DFT results

* bare zinc-blende ZnS(110), etch step F2(g) → F (on 1 S) + F (on 1 Zn) (F2 breaking its F-F bond), 1.22 nm² cell: r2SCAN+rVV10 (remark: not checked against measurements; no saddle was found) activation barrier (from the start of the path) 0.00 eV
* β-Si3N4(0001) with 6.0 NH2 and 6.0 NH per nm², etch step (*N)2(*NH)Si(NH2) + HF(g) + H2O(g) → (*N)2SiF(NH2)···*NH2 + H2O(g) (HF adding across the Si-N back bond (to *NH), with H2O as the proton's relay), 1.50 nm² cell: RPBE//r2SCAN+rVV10 (remark: r2SCAN+rVV10 missed its lab check on barriers; a lower path may exist) activation barrier (from the adsorbed state) 1.51 eV, transition-state energy (relative to the separated reactants) 0.83 eV, reverse barrier (from an intermediate) 0.65 eV
* α-cristobalite SiO2(101) terminated by 4.9 non-geminal single silanol groups per nm², reaction O-Ni(C5H5)* + H2S → O-Ni(SH)* + CpH (co-reactant's ligand exchange; following O-H* + NiCp2 → O-Ni(C5H5)* + CpH; the grafted Ni is bonded to one O of the surface), surface supercell of 1.63 nm²: rev-vdW-DF2//r2SCAN+rVV10 (remark: r2SCAN+rVV10 missed its lab check on barriers; a spin crossing wasn't calculated) activation barrier (from the adsorbed state) 0.84 eV, transition-state energy (relative to the separated reactants) 0.11 eV, reverse barrier (from the adsorbed products) 1.06 eV, overall barrier (largest rise from any state to a later one, desorption included) 1.68 eV
* amorphous GeSe, reaction Ge-Ge + H2S → Ge-SH + H-Ge of one molecule with one Ge-Ge bond, at one 2.72 Å bond picked as typical, with the attacked Ge bonded to 2 Se and 1 Ge, and the leaving Ge to 2 Se and 2 Ge at angles of 114°, 115° and 127° to the bond: rev-vdW-DF2 on r2SCAN+rVV10 geometries (remark: barely checked against measurements; a learned potential made the glass; other bonds change too; probably about 0.2 eV too low, to judge by coupled cluster on molecules) activation barrier (from the molecule's lowest state beside the bond) 0.27 eV
* amorphous InGaZnO4 with a surface OH density of 6.9 nm⁻², reaction O-H* + InEt3 → O-InEt2* + C2H6 (first ligand exchange), simulation cell of area 1.16 nm²: HSE06-D3(BJ)//r2SCAN+rVV10 (remark: r2SCAN+rVV10 missed its lab check on barriers; one patch of a glass that a learned potential made) activation barrier (from the adsorbed state) 0.48 eV, transition-state energy (relative to the separated reactants) -1.09 eV, reverse barrier (from the adsorbed products) 1.61 eV, overall barrier (largest rise from any state to a later one, desorption included) 0.48 eV
* hydroxylated ZrO2 (monoclinic) (-111), 4.5 bridging OH/nm^2, reaction O-Zr(C5H5)(NMe2)2* → O-ZrH(C5H5)(NMe2)* + MeN=CH2 (β-hydride elimination; following O-H* + ZrCp(NMe2)3 → O-Zr(C5H5)(NMe2)2* + HNMe2; the grafted Zr is bonded to two O of the surface), surface supercell of 1.33 nm²: r2SCAN+rVV10 (remark: not checked against measurements; a lower path may exist; the saddle may be that of another motion) activation barrier 2.30 eV, reverse barrier (from the adsorbed products) 1.33 eV
* amorphous Si2N2O surface bearing 1.7 NH2 groups, 3.4 OH groups and 3.4 NH groups per square nanometer, etch step (*NH)2(*O)SiF + HCl(g) → (*NH)(*O)SiClF + *NH2 (HCl breaking the Si-N back bond), reactant geometry at the Si center: r(Si-F) = 1.59 Å, r(Si-O) = 1.64 Å, r(Si-N) = 1.69, 1.71 Å, the 1.71 Å bond dissociates, in-plane cell area 1.18 nm²: rev-vdW-DF2//r2SCAN+rVV10 (remark: r2SCAN+rVV10 missed its lab check on barriers; a higher saddle may lie on the way; a proton is already shared or passed in the adsorbed state; its edge-sharing tetrahedra may be unusually reactive; one patch of a glass that a learned potential made; one site of one small amorphous model; the saddle covers only a later part of the step; the surface is metastable, as it has a lower form) activation barrier (from the adsorbed state) 0.97 eV
* 4H-SiC(0001), with one OH on each top Si atom, reaction O-H* + WF6 → O-WF5* + HF (first ligand exchange), 0.98 nm² cell: RPBE//r2SCAN+rVV10 (remark: r2SCAN+rVV10 missed its lab check on barriers; a lower path may exist; on the hexagonally stacked one of this polytype's two terraces) activation barrier (from the adsorbed state) 1.88 eV, transition-state energy (relative to the separated reactants) 2.04 eV, reverse barrier (largest rise from a minimum to a saddle) 0.98 eV, overall barrier (largest rise from any state to a later one, desorption included) 2.04 eV
* otherwise clean InAs(001)-β2(2×4), reaction PH3(g) + Cl* → PH2* + HCl(g) (exchange with a surface group; the molecule's H atom bonds to the surface group's Cl atom, and the rest of the molecule stays on the surface) at a surface In atom at the trench's edge, a neighbouring As bears H, 2.96 nm² cell: HSE06-D3(BJ)//r2SCAN+rVV10 (remark: not checked against measurements; the saddle may be that of another motion) activation barrier (from the adsorbed state) 1.33 eV, transition-state energy (relative to the separated reactants) 0.36 eV, reverse barrier (from the adsorbed products) -0.01 eV, overall barrier (largest rise from any state to a later one, desorption included) 1.98 eV
* Ge(111), with one H on each top Ge atom, etch step (*Ge)GeF3 + HF(g) → *GeH + GeF4(g) (HF breaking the last Ge-Ge back bond), 1.25 nm² cell: rev-vdW-DF2//r2SCAN+rVV10 (remark: r2SCAN+rVV10 missed its lab check on barriers) activation barrier (from the adsorbed state) 1.99 eV, transition-state energy (relative to the separated reactants) 1.65 eV, reverse barrier (from the adsorbed products) 1.16 eV
* hydroxylated α-Al2O3(0001) surface bearing 15.3 bridging OH per nm², reaction O-H* + Ge2H6 → O-GeH3* + GeH4 (first ligand exchange; GeH3 = germyl), simulation cell of area 1.37 nm²: RPBE//r2SCAN+rVV10 (remark: r2SCAN+rVV10 missed its lab check on barriers) activation barrier (from the adsorbed state) 2.30 eV, transition-state energy (relative to the separated reactants) 2.52 eV, reverse barrier (from the adsorbed products) 1.63 eV, overall barrier (largest rise from any state to a later one, desorption included) 2.52 eV
* GaAs (110) surface, otherwise clean, reaction H* + H* → H2(g) (recombinative desorption) at two bonded surface atoms (Ga-H and Bi-H), surface supercell of 1.35 nm²: HSE06-D3(BJ)//r2SCAN+rVV10 (remark: r2SCAN+rVV10 missed its lab check on barriers) activation barrier 0.75 eV, reverse barrier (from the adsorbed products) 1.28 eV
* Si4O5N2 glass, reaction Si-O + HCl → Si-Cl + H-O of one molecule with one Si-O bond, at the bond with the lowest TS energy found: PBE0-D3(BJ) on r2SCAN+rVV10 geometries (remark: barely checked against measurements; a learned potential made the glass; probably about 0.2 eV too low, to judge by coupled cluster on molecules) activation barrier (from the molecule's lowest state beside the bond) 0.55 eV
* uncovered monoclinic WO3 (001), etch step Br2(g) → Br (on 1 O) + Br (on 1 W) (Br2 breaking its Br-Br bond), cell area 1.08 nm²: RPBE//r2SCAN+rVV10 (remark: not checked against measurements) activation barrier (from the adsorbed state) 1.92 eV, transition-state energy (relative to the separated reactants) 2.18 eV, reverse barrier 0.16 eV, overall barrier (largest rise from any state to a later one) 2.18 eV
* 2×1-reconstructed diamond(001) surface, otherwise fully H-terminated, reaction H(g) + Cl* → HCl(g) (abstraction by a radical) at a surface C atom, next to an H-covered C atom, in-plane cell area 1.01 nm²: HSE06-D3(BJ)//r2SCAN+rVV10 (remark: r2SCAN+rVV10 missed its lab check on barriers) activation barrier (from the adsorbed state) 0.20 eV, transition-state energy (relative to the separated reactants) 0.18 eV, reverse barrier (from the adsorbed products) 0.91 eV, overall barrier (largest rise from any state to a later one, desorption included) 0.20 eV
* hydroxylated β-Ga2O3(010), with 5.8 terminal OH and 5.8 bridging OH per nm², reaction OH* + MeOH → OMe* + H2O (surface group's replacement), 1.37 nm² cell: rev-vdW-DF2//r2SCAN+rVV10 (remark: not checked against measurements; the barrier may be largely the molecule's release from another site) activation barrier (from the adsorbed state) 0.63 eV, transition-state energy (relative to the separated reactants) -0.19 eV, reverse barrier (from the adsorbed products) 0.38 eV, overall barrier (largest rise from any state to a later one, desorption included) 0.82 eV